Computed values

At the r2SCAN+SOC level, Hf2CBi (P6_3/mmc) shows a DOS near E_F (about ±0.2 eV) of 0.429 states/eV per atom. At the HSE06 hybrid DFT level, a neutral vacant Te site (site 1 of 3) in Mo2W2S5Te3 (P3m1) (48-atom cell) shows a theoretical HOMO-LUMO gap of 0.131 eV. At the r2SCAN meta-GGA level, the (110) surface of cesium bromide CsBr2 (I4/mmm) (10.3 Å film) shows a surface energy σ of 0.09 J m-2. At the DFT (PBEsol) level, the (010) surface of barium silver vanadium sulfide BaAg2VS4 (I222) (10.5 Å film) shows a DOS near E_F (about ±0.2 eV) of 0.308 states/eV per atom, a spin polarization ratio near the Fermi energy of 99.31 % and a maximum local spin moment of 1.466 μ_B. At the r2SCAN meta-GGA level, the (110) surface of MgMnRhPt (F-43m) (4.3 Å film) shows a net magnetization of 1.08 Bohr magnetons per atom. According to OFR2, Cu at the Ir position in intermetallic Ta4Ir (I4/m) (1 in 5) (remark: doubtful: it includes the strain energy of another functional's geometry) has an energy of substitution of 2.08 eV. According to PET-OMAD-S (machine-learned potential), a neutral vacant Pt site (6-fold site) in strontium calcium platinum boride SrCaPt8B2 (P-31m) (36-atom cell, from the pure elements) has a defect formation energy of 0.70 eV. At the PET-OMat-S (machine-learned potential) level, the niobium boride Nb3B2 (P4/mbm) shows an atomic volume of 12.9 Å³/atom.